Computed values

Rb4O (Cmmm), spin-orbit: if heavy / DFT-r2SCAN / e-ph-limited resistivity at 300 K, minimised over current direction: 9.27 μΩ cm / maximum-to-minimum directional resistivity ratio: 3.33 / electrical resistivity due to phonon scattering at 77 K in the Ziman approximation, using r2SCAN with any correction for spin-orbit interaction: 3.60 μΩ cm / d ln ρ_e-ph/dT at T = 300 K (r2SCAN, SOC-corrected where applicable): 0.346 % per K / electron Drude lifetime τ_D at T = 300 K from r2SCAN, with spin–orbit correction if any: 43.2 fs / ħω_p (r2SCAN, incl. any SOC correction): 2.60 eV
NiGa (P6/mmm), spin-orbit: if heavy / DFT-r2SCAN / e-ph-limited resistivity at 300 K, minimised over current direction: 2.88 μΩ cm / maximum-to-minimum directional resistivity ratio: 8.86 / electrical resistivity due to phonon scattering at 77 K in the Ziman approximation, using r2SCAN with any correction for spin-orbit interaction: 0.99 μΩ cm / d ln ρ_e-ph/dT at T = 300 K (r2SCAN, SOC-corrected where applicable): 0.368 % per K / electron Drude lifetime τ_D at T = 300 K from r2SCAN, with spin–orbit correction if any: 22.1 fs / ħω_p (r2SCAN, incl. any SOC correction): 5.61 eV
Ti3MoC4 (R-3m) / DFT-PBEsol / e-ph-limited resistivity at 300 K, minimised over current direction: 32.35 μΩ cm / maximum-to-minimum directional resistivity ratio: 8.87 / resistivity due to phonon scattering at 77 K, calculated with Ziman's formula: 2.32 μΩ cm / temperature coefficient of the phonon-limited resistivity at 300 K: 0.519 % per K / τ_Drude(300 K): 31.4 fs / plasma frequency (PBEsol): 1.84 eV
Y2ScCu15 (P6/mmm), spin-orbit: if heavy / DFT-r2SCAN / e-ph-limited resistivity at 300 K, minimised over current direction: 6.82 μΩ cm / maximum-to-minimum directional resistivity ratio: 2.49 / electrical resistivity due to phonon scattering at 77 K in the Ziman approximation, using r2SCAN with any correction for spin-orbit interaction: 2.01 μΩ cm / d ln ρ_e-ph/dT at T = 300 K (r2SCAN, SOC-corrected where applicable): 0.355 % per K / electron Drude lifetime τ_D at T = 300 K from r2SCAN, with spin–orbit correction if any: 13.6 fs / ħω_p (r2SCAN, incl. any SOC correction): 5.64 eV